Calculated properties

Si, substitutional gallium dopant paired with the carbon interstitial, charge 0, C2v symmetry, local vibrational mode: the 2nd highest of 2, mainly a stretch of Ga-C; r2SCAN meta-GGA; harmonic vibrational frequency: 672 cm⁻¹; harmonic wavenumber for a supercell of 64 lattice sites with single-k-point sampling: 661 cm⁻¹; harmonic LVM frequency (defect carbon as ¹³C instead of ¹²C): 649 cm⁻¹